According to MACE-MPA-0 (machine-learned potential), HgVC4N4S4 [I-4] (remark: doubtful: it relaxed to a cell whose proportions differ from the given one's by over 8%) has a lowest zone-centre optic mode frequency (negative when imaginary) of 26.44 cm⁻¹.
According to PBEsol+DMFT, tetragonal Pb2Cr3As2O2 [I-4m2] (-1% (001) biaxial strain) has a calculated VBM–CBM gap of 0.00 eV.
At the DFT-PBEsol level, NaTlMnH6 [F-43m] (remark: not the ground state; doubtful: the gap is so narrow that the bands may be crossed or inverted) shows a calculated VBM–CBM gap of 0.07 eV.
According to DFT-HSE06, tetragonal La4Ni6Pt2SiGe7 [I-42m] has a calculated VBM–CBM gap of 0.00 eV.
According to HISS, rhombohedral MgNb2C [R3m] has a mean atomic volume of 15.7 A^3/atom.
According to PBEsol+DMFT, trigonal MoPb2S4Se2 [P-3m1] has a calculated VBM–CBM gap of 0.00 eV.
According to SCAN+rVV10, tetragonal Hf2SiGeO8 [I-4m2] has an onset of the high-absorption region (α ≥ 10/μm) of 6.269 eV, a reflectance at 589 nm of 10.88 %, a n(589 nm) of 1.985, an Im(ñ) at 589 nm of 0.000, a n(193 nm) of 2.887 and an Im(ñ) at 193 nm of 0.349.
According to DFT (LDA), monoclinic BiSeI [P21/m] (remark: doubtful: it relaxed to a cell whose proportions differ from the given one's by over 8%) has an isotropic shear modulus μ (Hill approximation) of 11.58 GPa, an E_Hill of 30.18 GPa and a Poisson's ratio (Voigt–Reuss–Hill average) of 0.303.
According to DFT-PBEsol, tetragonal Ta2Ir5RuGe4 [I4/mmm] (+0.8% (001) biaxial strain) has a density of electronic states g(E) within roughly 0.4 eV on either side of the Fermi level of 0.489 states/eV per atom, an E_strained − E_unstrained of 2.602 meV atom⁻¹ and an average in-plane stress (tensile positive) of 3.423 GPa.
At the DFT-PBEsol level, HfZr2TiO8 [C222] (-1.5% biaxial strain in the (010) plane) shows an εs of 18.4.
According to DFT-r2SCAN, CuGaO2 [Pm] (remark: doubtful: it includes the strain energy of another functional's geometry) has a formation energy from the elements of -1.26 eV per atom.
According to DFT (LDA), Heusler MnNi2Sb [Fm-3m] (-1% [001] uniaxial strain) has a density of electronic states g(E) within roughly 0.2 eV on either side of the Fermi level of 0.551 states/eV per atom, a mean magnitude of the group velocity on the Fermi surface of 4.425 10⁵ m/s, a DOS spin polarization near EF of -12.09 % and a maximum site-projected spin moment of 3.772 Bohr magnetons.